First-principles data

With DFT-LDA, we obtain for In₂Ga₂As₂BiSb (space group Pm) an energy of mixing from InGaAsBi and InGaAsSb in the R3m structure of 1.209 meV/atom.